{"formula": "CaNi5Ga2", "sg": "Immm", "xc": "r2SCAN", "calcium 3d density of states at the Fermi energy per eV per calcium atom": 0.19, "nickel 3d density of states at the Fermi energy per eV per nickel atom": 0.43, "gallium 4s density of states at the Fermi energy per eV per gallium atom": 0.058, "gallium 4p density of states at the Fermi energy per eV per gallium atom": 0.24}
{"formula": "CsRbPo4", "sg": "P4/mmm", "xc": "r²SCAN+rVV10", "polonium 6p density of states at the Fermi energy per eV per polonium atom": 0.43}
{"formula": "VCo4Pt", "sg": "P6/mmm", "xc": "r2SCAN", "vanadium 3d density of states at the Fermi energy per eV per vanadium atom": 0.63, "cobalt 3d density of states at the Fermi energy per eV per cobalt atom": 0.79, "platinum 5d density of states at the Fermi energy per eV per platinum atom": 0.27}
{"formula": "RhPdIn2", "sg": "P4/mmm", "xc": "r2SCAN", "rhodium 4d density of states at the Fermi energy per eV per rhodium atom": 0.89, "palladium 4d density of states at the Fermi energy per eV per palladium atom": 0.25, "indium 5s density of states at the Fermi energy per eV per indium atom": 0.047, "indium 5p density of states at the Fermi energy per eV per indium atom": 0.29}